r2SCAN run on Cd2SiO4 [I4/mmm] finished: magnetic moment per atom = 0.00 Bohr magnetons per atom
r2SCAN run on CuMgGe₃N₅ [P2₁] finished: magnetic moment per atom = 0.00 Bohr magnetons per atom
r2SCAN run on (0 0 1)-oriented intermetallic TaRhCu surface [Pnma] finished: vacuum work function = 4.69 eV
r2SCAN run on intermetallic CoBe₂ [I4/mmm] finished: crystal density = 5.13 g cm⁻³, formation energy with respect to competing phases = 27 meV atom⁻¹, crystal binding energy relative to isolated atoms = 4.29 eV atom⁻¹, D(E_F) = 0.28 per eV per atom
HSE06 run on Zn₂SiSe₄ [I4̄] finished: theoretical band gap = 2.77 eV
r2SCAN run on Ca₃YTiNb₃O₁₂ [Pc] finished: crystal density = 5.02 g cm⁻³, formation energy with respect to competing phases = 96 meV atom⁻¹, crystal binding energy relative to isolated atoms = 6.58 eV atom⁻¹, D(E_F) = 0.28 per eV per atom
r²SCAN+rVV10 run on lithium barium gallium antimonide LiBa₄GaSb₄ [P2₁] finished: volume = 37.1 Å3/atom
r2SCAN run on LaZrO2 [P3] finished: volume = 16.7 Å3/atom
r²SCAN+U run on manganese hafnium oxide MnHfO₃ [R3c] finished: spontaneous weak-ferromagnetic magnetisation μ_0M = 2.8 mT
r2SCAN run on intermetallic Hf₈CoPd₉Sn₈ [F4̄3m] finished: crystal density = 10.86 g cm⁻³, formation energy with respect to competing phases = 60 meV atom⁻¹, crystal binding energy relative to isolated atoms = 5.24 eV atom⁻¹, D(E_F) = 0.12 per eV per atom
diffusion Monte Carlo on cohesion (with LDA's fixed nodes) run on SbSI [Pnma] finished: E_coh (DMC) = 2.68 eV atom⁻¹
r2SCAN run on lithium scandium oxide LiSc₂O₃ [Cmcm] finished: ΔE_f = -3.21 eV atom⁻¹
r2SCAN run on Ga₂Ge₃N₄ [P2₁] finished: crystal density = 5.56 g cm⁻³, formation energy with respect to competing phases = 84 meV atom⁻¹, crystal binding energy relative to isolated atoms = 4.32 eV atom⁻¹
PBEsol run on intermetallic Zr₂VAl₃ [P6₃/mmc] finished: max. atomic moment = 1.47 Bohr magnetons, saturation magnetisation μ_0M_s = 0.20 T, absolute value of the spin polarization at E_F = 2 %, magnetic energy difference ΔE = E_other − E_FM (lowest-energy other order) = 61 meV per magnetic atom
r2SCAN run on TiPtCu2 [Pmn21] finished: magnetic moment per atom = 0.00 Bohr magnetons per atom
r²SCAN+rVV10 run on potassium barium tin telluride K₂BaSnTe₄ [I4̄2m], (1 1 0)-oriented surface finished: surface formation energy = 0.34 J/m²
r²SCAN+U run on lutetium nickel oxide Lu₂NiO₄ [Pnma] finished: ΔE_f = -3.05 eV atom⁻¹
r2SCAN run on calcium manganese hafnium selenide CaMnHf₂Se₆ [Cmc2₁] finished: ΔE_f = -1.49 eV atom⁻¹
diffusion Monte Carlo on cohesion (with LDA's fixed nodes) run on BrF₅ [P1̄] finished: E_coh (DMC) = 1.72 eV atom⁻¹
r2SCAN run on intermetallic MgTiNb₂ [P3̄m1] finished: ΔE_f = 0.04 eV atom⁻¹
r2SCAN run on lithium chromium sulfide LiCrS₂ [P6₃mc] finished: crystal density = 3.24 g cm⁻³, formation energy with respect to competing phases = 5 meV atom⁻¹, crystal binding energy relative to isolated atoms = 4.04 eV atom⁻¹ [measured: LiCrS2 (ordered NiAs type, P-3m1): density = 3.26 g/cm³ (X-ray density, X-ray diffraction)]
r2SCAN run on Fe5ZrO8 [R3m] finished: max. atomic moment = 3.53 Bohr magnetons, saturation magnetisation μ_0M_s = 0.90 T, magnetic energy difference ΔE = E_other − E_FM (lowest-energy other order) = -113 meV per magnetic atom
r2SCAN run on manganese cobalt boride Mn₂CoB [C2/m] finished: volume = 10.6 Å3/atom
r2SCAN run on Mn3Zn2Ge5 [Aem2] finished: max. atomic moment = 3.29 Bohr magnetons, saturation magnetisation μ_0M_s = 0.00 T, absolute value of the spin polarization at E_F = 0.00 %